Q: What does PET-MAD give for a (111)-oriented NOSr₄ surface [P2/m, #10]?
A: The adsorption energy of intact NH₃ from a machine-learned potential, with geometries optimized by the same potential is -0.65 eV.

Q: What does PET-MAD give for the (001) surface of zinc chromium oxide Zn₁₃CrO₁₄ [P1, #1]?
A: The adsorption energy of intact NH₃ from a machine-learned potential, with geometries optimized by the same potential is -0.96 eV.

Task: estimate the PET-MAD result for the (010) surface of HfTiBC [Cmcm].
Answer: adsorption energy of intact NH₃ from a machine-learned potential, with geometries optimized by the same potential -1.13 eV

Q: What does PET-MAD give for the (001) surface of CoSc5S4 [I4/m]?
A: The adsorption energy of intact NH₃ from a machine-learned potential, with geometries optimized by the same potential is -0.91 eV.

Q: What does PET-MAD give for the (130) surface of Zr4N5H [I4]?
A: The adsorption energy of intact NH₃ from a machine-learned potential, with geometries optimized by the same potential is -1.09 eV.

Task: estimate the PET-MAD result for the (0001) surface of Dy3Co11B4 [P6/mmm].
Answer: adsorption energy of intact NH₃ from a machine-learned potential, with geometries optimized by the same potential -1.19 eV

Q: What does PET-MAD give for the (101̄7) surface of Ca-Sn compound CaSn₃ [R3̄m, #166]?
A: The adsorption energy of intact NH₃ from a machine-learned potential, with geometries optimized by the same potential is -0.91 eV.

Q: What does PET-MAD give for the (001) surface of BaTaN2 [P4/nmm]?
A: The adsorption energy of intact NH₃ from a machine-learned potential, with geometries optimized by the same potential is -0.70 eV.